Calculations on a single chromium adatom at the B-type step edge, with its triangular microfacet, on rhodium (111) with r2SCAN+rVV10 (remark: the slab's magnetism may be an artefact) yield an adatom energy at the step bottom relative to the terrace of -0.725 eV.

Calculations on a single Al adatom at a type-A step edge (square microfacet) of Ag(111) with RPBE (remark: the adatom is metastable, as it's lower once it enters or rearranges the surface) yield an adatom energy at the step bottom relative to the terrace of -0.655 eV.

With RPBE, we obtain for a single Al adatom at an A step (with a square microfacet) of Co(0001) an adatom energy at the step bottom relative to the terrace of -0.740 eV.